Computed values

Substitutional aluminum on the silicon site in ZrCoSi [No. 62] (1 in 8) was studied in DFT (PBEsol), where its density of electronic states g(E) within roughly 0.4 eV on either side of the Fermi level equals 0.711 states/eV per atom. Substitutional bismuth in W (1 in 32) was studied in DFT (LDA), where its density of electronic states g(E) within roughly 0.4 eV on either side of the Fermi level equals 0.519 states/eV per atom. Au substituting for Pt (site 3 of 4) in MnFe4Pt4Ni [P4mm] (6.25% Au) was studied in DFT (PBEsol) (remark: not the ground state), where its density of electronic states g(E) within roughly 0.4 eV on either side of the Fermi level equals 0.827 states/eV per atom, its spin polarisation near the Fermi level equals -32.53 %, its total magnetic moment per cell equals 68.89 μ_B and its maximum site-projected spin moment equals 3.461 μ_B. Within r2SCAN+SOC, La8Bi3Te4Se [No. 166] is found to have a density of electronic states g(E) within roughly 0.4 eV on either side of the Fermi level of 0.552 states/eV per atom. Within hybrid DFT (HSE06), substitutional niobium on the calcium site in CaHf3N4 [No. 194] (1 in 6) is found to have a density of electronic states g(E) within roughly 0.4 eV on either side of the Fermi level of 0.200 states/eV per atom. A neutral vacancy on the iron sublattice (next to 8 Co) in Fe5Co4Ni [No. 83] (30-atom cell) was studied in DFT (PBEsol), where its density of electronic states g(E) within roughly 0.4 eV on either side of the Fermi level equals 0.868 states/eV per atom, its spin polarisation near the Fermi level equals -60.47 %, its total magnetic moment per cell equals 60.28 μ_B and its maximum site-projected spin moment equals 2.697 μ_B. Substitutional selenium on the sulfur site in RbEuS2 [No. 166] (1 in 14) was studied in DFT (r2SCAN), where its density of electronic states g(E) within roughly 0.4 eV on either side of the Fermi level equals 0.563 states/eV per atom, its spin polarisation near the Fermi level equals 93.03 %, its total magnetic moment per cell equals 42 μ_B and its maximum site-projected spin moment equals 6.379 μ_B. Within DFT (r2SCAN), Ba4Sr8MgIn3 [I4mm] is found to have a density of electronic states g(E) within roughly 0.4 eV on either side of the Fermi level of 0.950 states/eV per atom and a ΔE_mix vs. P4mm BaSr2Mg and P4mm BaSr2In of -4.693 meV/atom. Within WC, Pt substituting for Ag (site 2 of 2) in LaAg4In8 [C2/m] (25% Pt) is found to have a density of electronic states g(E) within roughly 0.4 eV on either side of the Fermi level of 0.347 states/eV per atom. Au substituting for Ag in WPd2Ag [P4/mmm] (25% Au) was studied in DFT (r2SCAN), where its density of electronic states g(E) within roughly 0.4 eV on either side of the Fermi level equals 0.536 states/eV per atom. Within DFT (PBEsol), a neutral H interstitial in Ir3Ni7 [C2/m] (30-atom cell) is found to have a density of electronic states g(E) within roughly 0.4 eV on either side of the Fermi level of 1.622 states/eV per atom. Within rev-vdW-DF2, substitutional nitrogen on the sulfur site in TaSnS2Se2 [No. 164] (1 in 8) is found to have a density of electronic states g(E) within roughly 0.4 eV on either side of the Fermi level of 0.337 states/eV per atom. A neutral vacancy on the molybdenum sublattice (site 3 of 3) in WMo3C4 [No. 31] (32-atom cell) was studied in r2SCAN+SOC, where its density of electronic states g(E) within roughly 0.4 eV on either side of the Fermi level equals 0.244 states/eV per atom. Ga substituting for Au in Ni3AuO [Pm-3m] (1 in 7) was studied in SG4, where its density of electronic states g(E) within roughly 0.4 eV on either side of the Fermi level equals 1.160 states/eV per atom. Within hybrid DFT (HSE06), Mg5Pt20Zn14Sn [No. 87] (remark: doubtful) is found to have a density of electronic states g(E) within roughly 0.4 eV on either side of the Fermi level of 0.197 states/eV per atom. The neutral carbon self-interstitial in Zr4C3Si [No. 194] (64-atom cell) was studied in DFT (r2SCAN), where its density of electronic states g(E) within roughly 0.4 eV on either side of the Fermi level equals 0.224 states/eV per atom.